Calculated properties

1. gas-phase dissociative electron attachment e⁻ + Ge(dmae)2 → Ge(dmae)⁻ (rearranged) + dmae, dmae: 2-dimethylaminoethoxo: PBE0-D3(BJ)//ωB97X-D3(BJ) (remark: not checked against measurements) minimum energy thermochemically required for the reaction at 0 K 3.66 eV
2. gas-phase dissociative electron attachment e⁻ + NbCl4(OiPr) → NbCl4 + OiPr⁻: r2SCAN-D4//ωB97X-D3(BJ) (remark: not checked against measurements) minimum energy thermochemically required for the reaction at 0 K 1.76 eV
3. the gas-phase dissociative electron attachment e⁻ + MnBr(CO)3 → Mn(CO)3⁻ + Br: CCSD(T)//ωB97X-D3(BJ) (remark: not checked against measurements; some of this molecule's thresholds have a large triples correction; a ground state's spin is unsure) minimum energy thermochemically required for the reaction at 0 K 2.66 eV
4. gas-phase dissociative ionization e⁻ + Ti(NHtBu)(OMe)3 → Ti(OMe)3⁺ + NHtBu + 2 e⁻: PBE0-D3(BJ)//ωB97X-D3(BJ) (remark: not checked against measurements) minimum energy thermochemically required for the reaction at 0 K 9.80 eV